Computed values

the reaction Ir(cyclo[CCH2CH2CHCHCH2CH2CH])(EtCp)* → Ir(EtCp)* + cyclo[CCH2CH2CHCHCH2CH2CH]* on Ir(211) | rev-vdW-DF2 (remark: the saddle has no imaginary mode on a rigid slab) | Ir-C bond length in the transition state (breaking bond) 2.42 Å | Q_ads^TS (Bader, net) -0.35 e | E_ZPE(TS) − E_ZPE(IS) -0.01 eV